Calculated properties

At the r2SCAN, on the structure from r2SCANh level, CdSb2 in P41212 shows an electronic permittivity in r2SCAN of 12.13.